SnPtSe4 [C2/m] was studied in r2SCAN+rVV10, where its average volume per atom equals 23.8 Å^3/atom.